Computed values

1. tetragonal ScAlN2 in I41/amd, +1.5% biaxial strain parallel to (001), zero out-of-plane strain: optPBE-vdW elastic strain energy 5.941 meV atom⁻¹, mean in-plane stress (negative in compression) 6.196 GPa
2. β-beryllium oxide, +2.4% biaxial strain parallel to (100), zero out-of-plane strain: r2SCAN elastic strain energy 12.24 meV atom⁻¹, mean in-plane stress (negative in compression) 11.49 GPa
3. tetragonal Al2SnSe in I-42d, +3% biaxial strain parallel to (110), zero out-of-plane strain: r2SCAN elastic strain energy 18.00 meV atom⁻¹, mean in-plane stress (negative in compression) 3.337 GPa
4. zinc-blende gallium arsenide, uniaxial [111] strain of +1.2%: SG4 elastic strain energy 1.208 meV atom⁻¹, σ_uniaxial (tensile > 0) 1.536 GPa
5. tetragonal Zn4As2IBr in I-4, +1.6% biaxial strain parallel to (100), zero out-of-plane strain: LDA elastic strain energy 3.969 meV atom⁻¹, mean in-plane stress (negative in compression) 1.532 GPa
6. trigonal Ga3P2As in P3m1, -1.5% equibiaxial strain in (0001): GFN1-xTB (tight binding) elastic strain energy 4.786 meV atom⁻¹, mean in-plane stress (negative in compression) -2.290 GPa
7. C54 titanium disilicide, uniaxial [001] strain of -1.2%: PET-OMat-S (machine-learned potential) elastic strain energy 2.151 meV atom⁻¹, σ_uniaxial (tensile > 0) -4.252 GPa
8. CdI2-type hafnium diselenide, -3.6% equibiaxial strain in (0001): PET-OMat-S+D3(BJ) (machine-learned potential) elastic strain energy 27.29 meV atom⁻¹, mean in-plane stress (negative in compression) -5.142 GPa
9. tetragonal barium peroxide, uniaxial [100] strain of -2%: GAM elastic strain energy 2.399 meV atom⁻¹, σ_uniaxial (tensile > 0) -2.036 GPa
10. tetragonal Al4P3As in P-4m2, +1% equibiaxial strain in (001): MACE-MPA-0 (machine-learned potential) elastic strain energy 1.498 meV atom⁻¹, mean in-plane stress (negative in compression) 1.121 GPa
11. CsRbNa2Ti2O6 in Amm2, +3.6% uniaxial strain along [100]: r2SCAN elastic strain energy 12.23 meV atom⁻¹, σ_uniaxial (tensile > 0) 7.072 GPa
12. orthorhombic bismuth niobate in Cmc21, +2% biaxial strain parallel to (001), zero out-of-plane strain: PBEsol elastic strain energy 8.800 meV atom⁻¹, mean in-plane stress (negative in compression) 4.969 GPa
13. Pb4Se2STe in Cm, +1% uniaxial strain along [001]: PBEsol elastic strain energy 0.460 meV atom⁻¹, σ_uniaxial (tensile > 0) 0.518 GPa
14. zinc-blende gallium antimonide in F-43m, -1% equibiaxial strain in (001): r2SCAN+D4 elastic strain energy 1.611 meV atom⁻¹, mean in-plane stress (negative in compression) -0.936 GPa
15. rhombohedral In3AlPAs3 in R3m, uniaxial [1-100] strain of +1.5%: r2SCAN elastic strain energy 1.641 meV atom⁻¹, σ_uniaxial (tensile > 0) 1.337 GPa
16. orthorhombic HfMoGe in Pnma, -0.5% equibiaxial strain in (010): SevenNet-0 (machine-learned potential) elastic strain energy 0.231 meV atom⁻¹, mean in-plane stress (negative in compression) -0.418 GPa
17. B3 aluminum arsenide, sheared by +3% between the [001] and [110] axes: PBEsol elastic strain energy 3.302 meV atom⁻¹, shear stress 1.544 GPa
18. orthorhombic AlBNP in Pmm2, -3% equibiaxial strain in (010): PBEsol (remark: doubtful) elastic strain energy 10.26 meV atom⁻¹
19. Ba2BeN2 in I4/mmm, +1.5% uniaxial strain along [100]: MACE-MPA-0 (machine-learned potential) elastic strain energy 0.896 meV atom⁻¹, σ_uniaxial (tensile > 0) 0.924 GPa
20. chalcostibite CuSbS2 in Pnma, -2.4% biaxial strain in the (100) plane: r2SCAN elastic strain energy 8.977 meV atom⁻¹, mean in-plane stress (negative in compression) -3.016 GPa
21. CdZn3Se4 in P-4m2, -0.75% biaxial strain in the (110) plane: PBEsol elastic strain energy 0.583 meV atom⁻¹, mean in-plane stress (negative in compression) -0.529 GPa
22. orthorhombic Ag2HgSnS2Se2 in Fmm2, +2.4% equibiaxial strain in (001): BEEF-vdW elastic strain energy 3.273 meV atom⁻¹, mean in-plane stress (negative in compression) 0.783 GPa
23. tetragonal Sc2NbZn in P4/mmm, -3.6% equibiaxial strain in (100): PET-OMat-S (machine-learned potential) elastic strain energy 22.85 meV atom⁻¹, mean in-plane stress (negative in compression) -4.945 GPa
24. SiSn in Pmma, +3.6% biaxial strain in the (001) plane, other dimensions held: GFN1-xTB (tight binding) elastic strain energy 30.02 meV atom⁻¹, mean in-plane stress (negative in compression) 4.493 GPa
25. InAl5AsSb5 in P3m1, -1.5% biaxial strain in the (11-20) plane: LDA elastic strain energy 4.708 meV atom⁻¹, mean in-plane stress (negative in compression) -1.796 GPa
26. monoclinic BaSrMgB2S6 in Cm, -1% equibiaxial strain in (100): PET-MAD-S 1.6 (machine-learned potential) elastic strain energy 1.510 meV atom⁻¹, mean in-plane stress (negative in compression) -1.138 GPa
27. 2H-ScCuO2 in P63/mmc, -1% uniaxial strain along [1-100]: LDA elastic strain energy 0.726 meV atom⁻¹, σ_uniaxial (tensile > 0) -1.902 GPa
28. orthorhombic Cd3STe2 in Imm2, -1% equibiaxial strain in (001): r2SCAN elastic strain energy 0.848 meV atom⁻¹, mean in-plane stress (negative in compression) -0.432 GPa
29. monoclinic Al2Se5 in C2/m, uniaxial [010] strain of -2%: rVV10 elastic strain energy 2.692 meV atom⁻¹, σ_uniaxial (tensile > 0) -1.695 GPa
30. monoclinic Cu2CdSnSe3Te in Cm, -1.5% equibiaxial strain in (010): optB88-vdW elastic strain energy 3.238 meV atom⁻¹, mean in-plane stress (negative in compression) -1.236 GPa
31. trigonal GaAl2NP2 in P3m1, -0.5% equibiaxial strain in (0001): PBEsol elastic strain energy 0.584 meV atom⁻¹, mean in-plane stress (negative in compression) -1.052 GPa
32. 3R-zinc indium sulfide, +1.5% equibiaxial strain in (0001): rVV10 elastic strain energy 3.657 meV atom⁻¹, mean in-plane stress (negative in compression) 1.599 GPa